## amorphous InGaZnO₄ cooled from the melt at 270 K/ps, In atom (neighbours O at 2.07, 2.09, 2.15, 2.26 and 2.27 Å; nearest metal Zn at 3.09 Å; 5.61 Å from the defect) at an O vacancy (charge +1; the missing O was bonded to 2 In and 1 Ga; nearest metals In at 2.0 Å, In at 2.1 Å, Ga at 2.3 Å, Ga at 3.5 Å and In at 3.8 Å)
DFT (r2SCAN) results
remark: a learned potential made the glass; this form is never the stable one in HSE06
integrated s spin density within the atom's PAW sphere: 0.002 electrons
α minus β p-electron population in the atom's PAW sphere: 0.001 electrons
nd↑ − nd↓ in the atom's PAW sphere: 0.001 electrons

## amorphous indium gallium zinc oxide with an atomic ratio of In:Ga:Zn = 3:1:2, Zn atom (neighbours O at 1.98, 2.00, 2.01 and 2.06 Å; H at 1.84 Å; nearest metal In at 2.91 Å; 1.84 Å from the defect) at interstitial H (charge 0; as H on metal; nearest metals Zn at 1.8 Å, In at 2.3 Å, In at 2.8 Å, Zn at 3.0 Å and Ga at 3.1 Å)
HSE06 on r2SCAN geometries results
remark: a learned potential made the glass; the structure isn't a minimum in HSE06; this form is never the stable one in HSE06
integrated s spin density within the atom's PAW sphere: -0.009 electrons
α minus β p-electron population in the atom's PAW sphere: -0.003 electrons
nd↑ − nd↓ in the atom's PAW sphere: 0.042 electrons

## amorphous In-Ga oxide (In:Ga = 1:5), Ga atom (neighbours O at 1.76, 1.83, 1.85 and 1.90 Å; nearest metal Ga at 2.97 Å; 4.24 Å from the defect) at an O vacancy (charge +1; the missing O was bonded to 1 In and 2 Ga; nearest metals Ga at 2.1 Å, In at 2.1 Å, Ga at 2.6 Å, Ga at 2.9 Å and Ga at 3.4 Å)
HSE06 on r2SCAN geometries results
remark: a learned potential made the glass; it may ionize in a larger cell; this form is never the stable one in HSE06
integrated s spin density within the atom's PAW sphere: 0.008 electrons
α minus β p-electron population in the atom's PAW sphere: 0.008 electrons
nd↑ − nd↓ in the atom's PAW sphere: 0.001 electrons

## amorphous indium gallium zinc oxide with an atomic ratio of In:Ga:Zn = 1:3:2, Ga atom (neighbours O at 1.77, 1.80 and 1.88 Å; nearest metal Ga at 2.87 Å; 1.7 Å from the defect) at an O vacancy (charge +1; the missing O was bonded to 3 Ga; nearest metals Ga at 1.7 Å, Ga at 1.9 Å, Ga at 2.2 Å, Ga at 3.4 Å and Ga at 3.5 Å)
DFT (r2SCAN) results
remark: a learned potential made the glass; this form is never the stable one in HSE06
integrated s spin density within the atom's PAW sphere: 0.020 electrons
α minus β p-electron population in the atom's PAW sphere: 0.047 electrons
nd↑ − nd↓ in the atom's PAW sphere: 0.015 electrons

## amorphous ternary oxide containing gallium and zinc in a mole ratio of 1 to 2, H atom (neighbours Zn at 1.72 Å (which has 5 O), Ga at 1.95 Å (4 O); nearest O at 2.28 and 2.29 Å) with the most spin in its sphere at interstitial H (charge 0; as H on metal; nearest metals Zn at 1.7 Å, Ga at 1.9 Å, Ga at 2.7 Å, Zn at 2.9 Å and Ga at 2.9 Å)
HSE06 on r2SCAN geometries results
remark: a learned potential made the glass; the structure isn't a minimum in HSE06; this form is never the stable one in HSE06
integrated s spin density within the atom's PAW sphere: 0.247 electrons

## amorphous In-Ga-Zn oxide (In:Ga:Zn = 1:1:2), Ga atom (neighbours O at 1.81, 1.83 and 1.84 Å; nearest metal Ga at 3.16 Å; 1.81 Å from the defect) with the most spin in its sphere at an O vacancy (charge +1; the missing O was bonded to 1 Ga and 3 Zn; nearest metals Ga at 1.8 Å, Zn at 2.1 Å, Zn at 2.2 Å, Zn at 2.2 Å and In at 2.9 Å)
HSE06 on r2SCAN geometries results
remark: a learned potential made the glass; it may ionize in a larger cell; this form is never the stable one in HSE06
integrated s spin density within the atom's PAW sphere: 0.051 electrons
α minus β p-electron population in the atom's PAW sphere: 0.060 electrons
nd↑ − nd↓ in the atom's PAW sphere: 0.017 electrons

## amorphous indium gallium zinc oxide with an atomic ratio of In:Ga:Zn = 1:3:6, Zn atom (neighbours O at 1.85, 1.88 and 1.92 Å; nearest metal Zn at 2.89 Å; 4.51 Å from the defect) at an O vacancy (charge +1; the missing O was bonded to 2 Ga and 1 Zn; nearest metals Ga at 1.7 Å, Ga at 1.7 Å, Zn at 2.0 Å, Zn at 3.1 Å and Zn at 3.5 Å)
HSE06 on r2SCAN geometries results
remark: a learned potential made the glass; this form is never the stable one in HSE06
integrated s spin density within the atom's PAW sphere: 0.003 electrons
α minus β p-electron population in the atom's PAW sphere: 0.003 electrons
nd↑ − nd↓ in the atom's PAW sphere: 0.001 electrons

## amorphous indium gallium zinc oxide with an atomic ratio of In:Ga:Zn = 4:1:1, In atom (neighbours O at 2.11, 2.14, 2.17, 2.26, 2.28 and 2.61 Å; nearest metal In at 3.22 Å; 4.19 Å from the defect) at an O vacancy (charge +1; the missing O was bonded to 4 In; nearest metals In at 2.2 Å, In at 2.2 Å, In at 2.3 Å, In at 2.7 Å and In at 3.8 Å)
HSE06 on r2SCAN geometries results
remark: a learned potential made the glass; it may ionize in a larger cell; this form is never the stable one in HSE06
integrated s spin density within the atom's PAW sphere: 0.007 electrons
α minus β p-electron population in the atom's PAW sphere: 0.001 electrons
nd↑ − nd↓ in the atom's PAW sphere: 0.001 electrons